compound  symmetry  case  theory  H adsorption energy at an anion site [eV]
TiV2O4  Fd-3m  (310) surface  r2SCAN+U  -0.29
Ni2Mo3O8  P63mc  (11-20) surface  r2SCAN+U  -0.78
CdMo3O12Th  P6_3/m, No. 176  (10-10) surface  r2SCAN  0.20
wurtzite cobaltous oxide  P6_3mc, No. 186  (10-10) surface  r2SCAN+U  -0.09